{"formula": "polar orthorhombic (Pca21) Hf0.5Zr0.5O2 with La on 12.5% of the cation sites and W on 6.25% of the cation sites", "case": "stress-free, one quasi-random Hf13Zr13La4W2O64 cell, lowest unconstrained path found for polarization reversal in 32 formula units", "xc": "r2SCAN meta-GGA", "remark": "not checked against measurements; the path passes a structure below both polar states", "switching barrier [meV per formula unit]": 2.1}
{"formula": "polar orthorhombic (Pca21) HfO2 with Nd on 6.25% of the cation sites and compensating vacancies on 1.56% of the O sites", "case": "(001) film at -2% biaxial strain, one quasi-random Hf30Nd2O63 cell", "xc": "r2SCAN+rVV10", "mean bond length of Nd [Å]": 2.332}
{"formula": "gaseous ZrCp(NMe2)", "case": "name: (cyclopentadienyl)(dimethylamido)zirconium", "xc": "CCSD(T)//ωB97X-D3(BJ)", "remark": "not checked against measurements", "vertical ionization energy [eV]": 5.58, "adiabatic ionization energy (the cation is rearranged) [eV]": 5.21}
{"formula": "GaAs", "case": "As on the Ga site complexed with C substituting for As, charge +1, C3v symmetry, local vibrational mode: the highest of 2, 2-fold degenerate", "xc": "HSE06 at r2SCAN's lattice", "harmonic wavenumber (64-site cell, one k-point) [cm-1]": 536}